DFT results

| Crystal | Method | Remark | Forward activation barrier from the adsorbed reactant [eV] |
|---|---|---|---|
| the reaction CH3C(C)CHC(CH2)CH2* → CH3C(C)CC(CH2)CH2* + H* on Ru(10-15) | r2SCAN+rVV10//rev-vdW-DF2 | the same calculation in rev-vdW-DF2 missed its lab check | 0.75 |
| the reaction MoHCp(CO)2* → MoH(CO)2* + (Cp)* on Mo(110) | r2SCAN+rVV10//rev-vdW-DF2 | the same calculation in rev-vdW-DF2 missed its lab check; a lower path, on which other bonds change too, may exist; DFT didn't follow the whole path | 2.14 |